Simulation summary

We ran rev-vdW-DF2 on the reaction Si3H8* → SiH3SiH2* + SiH3* on Ni/Si-terminated NiSi(111) precovered with 1.9 Me-amd per nm² (1.54 nm² cell, Me-amd: N,N'-dimethylacetamidinate) (remark: this method missed its lab check on clean surfaces' barriers; the layer rearranges into a higher form than its reference, and a lower one may exist; an adsorbed state may be short-lived; it may split as it lands; the search may have missed a lower arrangement of the layer; the barrier may be far too high, as the top wasn't joined to the reactant; no saddle, as the path falls straight to the products) and found that its energy of the proposed path's top above the adsorbed reactant is 0.51 eV.